Compound & Symmetry & System & Theory & Remark & Result \\
\hline
a-InGaO (In:Ga = 2:1) & - & Ga atom (bonded to 4 O; 3.25 Å from the defect) at interstitial H (charge -1; as a hydroxyl; nearest metals Ga at 2.4 Å, In at 2.7 Å, In at 2.8 Å, In at 2.8 Å and In at 3.2 Å) & HSE06 on r²SCAN geometries & such values missed their lab check; a learned potential made the glass; it may ionize in a larger cell; metals trap two of the electrons, and in HSE06 such forms are almost never as stable as charge +1 & gallium-71 quadrupolar coupling C_Q 19.5 MHz \\
the gas-phase reaction Zr(OMe)4(CO) → Zr(OMe)4 + CO & - & - & r²SCAN-D4//PBE0-D3(BJ) & not checked against measurements & bond dissociation energy at 298 K (as an enthalpy) 10.5 kJ/mol \\
Hf(NEtMe)4 adsorbed on W(110), with half a layer of O in threefold hollows (2×1) & - & coverage 0.59 per nm², intact & vdW-DF2 & partly dissociated, with a bond stretched by over 18%; at best metastable, as a reacted form is lower in r2SCAN+rVV10 & shortest Hf-O bond length between adsorbate and surface 2.32 Å \\
C & Fd-3m & B on C's site next to a vacancy of C, in its lowest form at each charge & HSE & - & lowest diagonal component of the elastic dipole tensor in its principal axes, for charge state -1 and a Fermi level at the valence band edge (positive if it swells the crystal) -8.6 eV; middle of the three eigenvalues of the elastic dipole P, charge state q = -1, Fermi level pinned at the VBM, P > 0 for expansion 9.4 eV; largest elastic dipole eigenvalue at charge -1, Fermi energy at the valence-band maximum (positive if the lattice expands) 9.4 eV \\
the reaction SiClN(C(CH3)(NCH(CH3)2))(CH(CH3)2)* → iPr-amd* + SiCl* on Co/Si-terminated CoSi(100) & - & iPr-amd: N,N'-diisopropylacetamidinate & r²SCAN+rVV10//rev-vdW-DF2 & not checked against measurements; the slab's lower magnetic state isn't used & energy change of the surface reaction, each species adsorbed on its own -0.27 eV \\
hydroxylated m-ZrO$_{2}$($\bar{1}$11), OH_br density = 4.5 nm⁻² (br = bridging) & - & reaction O-H* + (O)2Zr(C5H5)(NMe2)* → (O)3Zr(C5H5)* + HNMe2 (later ligand exchange; following O-H* + ZrCp(NMe2)3 → O-Zr(C5H5)(NMe2)2* + HNMe2 and then O-H* + O-Zr(C5H5)(NMe2)2* → (O)2Zr(C5H5)(NMe2)* + HNMe2; the grafted Zr is bonded to three O of the surface), 1.33 nm² cell & transition-state theory on ωB97M-V//r²SCAN+rVV10 & r2SCAN+rVV10 missed its lab check on barriers; the products lie above the transition state & log10 of the rate coefficient for crossing the barrier, in s⁻¹, at 100 °C -3.0; log10 of the rate coefficient for crossing the barrier, in s⁻¹, at 200 °C 0.3; log10 of the rate coefficient for crossing the barrier, in s⁻¹, at 300 °C 2.5; log10 of the rate coefficient for crossing the barrier, in s⁻¹, at 400 °C 4.0 \\
C1 N1 Ti2 & I4$_{1}$/amd & vacancy-assisted diffusion of substitutional Co on Ti sites, an ordered alloy & r²SCAN & not checked against measurements; activation energies built on it missed their lab check & migration barrier in all three dimensions 3.57 eV; highest saddle-point energy for solute jumps, relative to the most stable solute–vacancy pair 1.96 eV \\
a-InZnO (In:Zn = 1:1) & - & O atom (bonded to 3 In; 2.57 Å from the defect) at an O vacancy (charge 0; the missing O was bonded to 4 In; nearest metals In at 1.7 Å, In at 2.2 Å, In at 2.3 Å, In at 2.6 Å and Zn at 3.1 Å) & HSE06 on r²SCAN geometries & such values missed their lab check; a learned potential made the glass; includes a lasting rearrangement of the glass & C_Q (e²qQ/h) of ¹⁷O 5.15 MHz \\
SiCH3* + H* → CH4* + Si* on the silicon-terminated (110) surface of Mo3Si & - & - & optB88-vdW//rev-vdW-DF2 & the same calculation in rev-vdW-DF2 missed its lab check & E$_{act}$ vs. separately adsorbed reactants 1.83 eV \\
gas-phase dissociative electron attachment e⁻ + Hf(OMe)4(OH2) → Hf(OMe)3(OH2)⁻ (as loosely held pieces) + OCH3 & - & - & PBE0-D3(BJ)//ωB97X-D3(BJ) & not checked against measurements & reaction threshold energy from thermochemistry at 0 K 4.60 eV \\
silicon (100)-(2×1) surface, dimer dangling bonds each saturated by one H & - & reaction Si-H* + SiMe3(NC4H8) → Si-SiMe3* + pyrrolidine (ligand exchange on a hydrogen-ended surface), 1.18 nm² cell & rev-vdW-DF2//r²SCAN+rVV10 & not checked against measurements & E$_{ads}$ of the unreacted molecule (negative = bound) -0.52 eV; reaction energy from separated reactants to separated products 0.11 eV; reaction energy to the adsorbed product state, referenced to the separated reactants, before desorption -0.25 eV; energy of desorption of the gaseous product 0.36 eV \\
bixbyite In2O3 & Ia-3 & Sc on In's site, charge +1, spin 1/2, on the In site with 6 O at a mean 2.19 Å, about C1 symmetry & DD-PBE0 on HSE06 geometries & - & integrated spin density summed over all In sites -0.03 electrons; integrated spin density summed over all O sites 1.04 electrons; integrated spin density summed over all Sc sites -0.01 electrons \\
amorphous multicomponent oxide with In, Ga and Zn cations in a mole ratio of 5:1:6 & - & O atom (bonded to 2 In and 2 Zn; 3.46 Å from the defect) at an O vacancy (charge 0; the missing O was bonded to 2 In and 2 Zn; nearest metals Zn at 1.7 Å, In at 1.8 Å, In at 2.0 Å, Zn at 2.4 Å and Zn at 3.1 Å) & r²SCAN & not checked against measurements; a learned potential made the glass; with the core hole its sign may differ & O 1s XPS binding energy shift (initial-state approximation) referenced to the mean of all O sites in the defect-free film -0.38 eV; initial-state O 1s core-level binding energy shift relative to the same atom in the defect-free structure -0.12 eV \\
intermediate in the gas-phase ligand-exchange reaction NbCl$_{5}$ + Al(CH$_{3}$)$_{3}$ → Nb(CH$_{3}$)Cl$_{4}$ + Al(CH$_{3}$)$_{2}$Cl & - & singlet, with both the old and the new bonds & PBE0-D3(BJ)//ωB97X-D3(BJ) & not checked against measurements & H$_{rel}$ (298 K, separated reactants as zero) -81.2 kJ/mol \\
α-aluminum(III) oxide & - & Al vacancy defect paired with an O vacancy defect, in its lowest form at each charge & r²SCAN & not checked against measurements & relaxation volume in charge state +1 with the Fermi level at the valence band maximum 3.6 Å³; relaxation volume in charge state +1 with the Fermi level at the conduction band minimum 11.6 Å³ \\
β-trisilicon tetranitride & - & substitutional Se impurity at the N site, in its lowest form at each charge & r²SCAN & a doubtful state; not checked against measurements & lowest diagonal component of the elastic dipole tensor in its principal axes, for charge state -1 and a Fermi level at the valence band edge (positive if it swells the crystal) 10.3 eV; middle of the three eigenvalues of the elastic dipole P, charge state q = -1, Fermi level pinned at the VBM, P > 0 for expansion 21.0 eV; largest elastic dipole eigenvalue at charge -1, Fermi energy at the valence-band maximum (positive if the lattice expands) 31.1 eV \\
amorphous multicomponent oxide with In, Ga and Zn cations in a mole ratio of 2:1:2 & - & Ga atom (bonded to 5 O; 3.41 Å from the defect) at interstitial H (charge -1; as H on metal; nearest metals Zn at 1.8 Å, In at 1.9 Å, Zn at 2.4 Å, In at 3.3 Å and Zn at 3.4 Å) & r²SCAN & not checked against measurements; a learned potential made the glass; usually not the lowest form at this charge; without the cell's charged background, about 0.2 eV higher per unit of positive charge; with the core hole its sign may differ & Ga 1s XPS binding energy shift (initial-state approximation) referenced to the mean of all Ga sites in the defect-free film -0.45 eV; initial-state Ga 1s core-level binding energy shift relative to the same atom in the defect-free structure -0.20 eV \\
surface of dried amorphous SiO$_{2}$, with exposed Si atoms under strain and 1.4 free OH per square nanometre & - & B atom (bonded to 3 F, and to O of the surface) of intact adsorbed BF3, coverage 0.69 per nm² & r²SCAN ΔSCF on r²SCAN+rVV10 geometries & its lab check passed, but had no case like this; one small patch, and a learned potential made the glass; the surface is metastable, as it has a lower form; at best metastable, as a reacted form is lower & binding energy E$_{b}$ of the boron 1s level with respect to the vacuum level of the surface without adsorbates (calibrated to one measured line) 199.63 eV \\
adlayer of MoCp on Mo/Si-terminated tetragonal MoSi2(110) & - & 1.25 nm² cell & rev-vdW-DF2 & - & electron work function at a surface coverage of 5.6 nm⁻² 3.63 eV; average Bader charge per adsorbate at a coverage of 5.6 nm⁻² 0.01 e \\
sphalerite zinc telluride & - & substitutional Ta impurity at the Zn site & DD-RSH-CAM & - & highest stable charge q 2 e \\
the gas-phase oxygen transfer Pt(CH3)2 + N2O → PtO(CH3)2 + N2 & - & - & CCSD(T)//ωB97X-D3(BJ) & the same calculation in ωB97M-V missed its lab check on activation energies; its basis overbinds saddles with such heavy atoms, so the barrier is probably too low & singlet TS enthalpy relative to isolated reactants (T = 298 K) 88.1 kJ/mol \\
Au1 Na1 Sn1 & Pnma & r2SCAN structure, axes b < a < c & r²SCAN with spin–orbit coupling & - & v$_{F}$ (Fermi-surface average) 7.65 ×10⁵ m/s \\
gaseous Si(NMe2)3(OEt) & - & name: tris(dimethylamino)(ethoxy)silane & binary-encounter-Bethe (BEB) theory on Hartree-Fock orbitals with an ωB97M-V threshold & not checked against measurements & Maxwellian-averaged ionization rate coefficient at an electron temperature of 2 eV 8e-16 m³/s; Maxwellian-averaged ionization rate coefficient at an electron temperature of 3 eV 5.8e-15 m³/s; Maxwellian-averaged ionization rate coefficient at an electron temperature of 5 eV 3.7e-14 m³/s; Maxwellian-averaged ionization rate coefficient at an electron temperature of 10 eV 2e-13 m³/s \\
cyclo[C(CH$_{2}$CH$_{3}$)(SiI$_{3}$)CHCHCHCH]/NiSi$_{2}$(111) adsorption system (Si-terminated surface) & - & - & detailed balance with unit sticking on optB88-vdW//rev-vdW-DF2 & the same calculation in rev-vdW-DF2 missed its lab check on binding energies & desorption rate constant at 200 °C, log10(k/s⁻¹) 7.4; desorption rate constant at 300 °C, log10(k/s⁻¹) 9.6; desorption rate constant at 400 °C, log10(k/s⁻¹) 11.1 \\
*Mo(NH)Br + *H → *Mo(NH) + *HBr over Mo/N-terminated β-phase Mo$_{2}$N(001) & - & - & r²SCAN+rVV10//rev-vdW-DF2 & this method puts whole depositions too far uphill; the program warned about an electronic state & energy change of the surface reaction, each species adsorbed on its own 3.06 eV \\
amorphous SiO$_{2}$ film with TiN(001) top and bottom electrodes and 1.7 × 10¹⁴ cm⁻² of extra oxygen & - & Si atom (bonded to 5 O at 1.71 to 1.90 Å and 1 N at 1.98 Å; bonded to the added O; 2.1 Å into the amorphous SiO2 from the electrode's outer plane) at interstitial O (2.0 Å into the amorphous SiO2 from the electrode's outer plane) in a stack & PBEsol ΔSCF on r²SCAN geometries & atoms' shifts narrowly missed their lab check; one small model of the interface; the shift's zero is unsure by a few tenths of an eV; the frozen core made Si's shifts 12% too large in test molecules & shift in the silicon 2p core-electron binding energy from its mean between 3 and 5.5 Å from the metal in defect-free amorphous SiO$_{2}$ -0.67 eV; initial-state part of the Si 2p XPS chemical shift, measured from the mean line position 3–5.5 Å away from the metal in amorphous SiO$_{2}$ with the defect absent 0.21 eV; core-hole screening contribution to the Si 2p binding energy shift, referenced to the average over sites 3–5.5 Å from the metal in defect-free a-SiO$_{2}$ -0.88 eV \\
zinc-blende cadmium(II) telluride & F$\bar{4}$3m & substitutional As impurity at the Te site paired with a H interstitial defect, charge 0, C3v symmetry, local vibrational mode: the 2nd highest of 3, a bend or wag of H across its bond to As, 2-fold degenerate & r²SCAN & - & harm. freq. 426 cm^-1; harmonic mode frequency ω (64-site supercell, Brillouin zone sampled at one point) 441 cm^-1; harmonic vibrational frequency of the deuterated defect (H → D) 307 cm^-1 \\
aluminium & Fm$\bar{3}$m & 1/2[110](001) slip & RPBE on r²SCAN geometries & not checked against measurements & unstable stacking fault energy γ$_{usf}$ with relaxation only normal to the slip plane 341 mJ/m² \\
gaseous SbOF3 & - & name: trifluorooxoantimony & ωB97X-D3(BJ) & - & energy of zero-point vibrations 0.250 eV; minimum harmonic frequency ω$_{min}$ 175 cm^-1; highest harmonic frequency 903 cm^-1 \\
interstitial O in amorphous In-Ga-Zn oxide (In:Ga:Zn = 2:1:1) & - & at a site where it rests at charge 0 as a peroxide ion, with O bonded to Ga at 1.87 Å, In at 2.22 Å, and O bonded to Zn at 2.12 Å, In at 2.13 Å, In at 2.50 Å & HSE & a learned potential made the glass; not checked against measurements, and a related check on crystals missed; one site in one model; includes a lasting rearrangement of the glass & (0/2-) charge transition level above the VBM 1.46 eV \\
ZnF2(110) & - & ligand transfer F* + Hhfac → hfac* + HF, which hands hfac to a top Zn atom (originally bonded to 5 F), 1.65 nm² cell & HSE06-D3(BJ)//r²SCAN+rVV10 & r2SCAN+rVV10 missed its lab check on barriers; a lower path may exist; no saddle was found; the product has a lower form & E$_{a}$ from the adsorbed state 1.03 eV; highest overall barrier between any state and a later state, with the desorption step counted 1.03 eV \\
amorphous HfO$_{2}$ with 6.7 OH groups/nm² & - & surface O atom (bonded to H and 3 Hf; 2.5 Å below the adsorbate-free surface's top heavy atom) beside reacted HCOOH (split into CHO2 (on Hf) and H (on O)), coverage 0.84 per nm² & HSE06 ΔSCF on r²SCAN+rVV10 geometries & its lab check passed, but had no case like this; one small patch, and a learned potential made the glass; other products may be lower & binding energy E$_{b}$ of the oxygen 1s level with respect to the vacuum level of the surface without adsorbates (calibrated to one measured line) 536.79 eV; O 1s core-level shift with respect to the substrate line 2.44 eV \\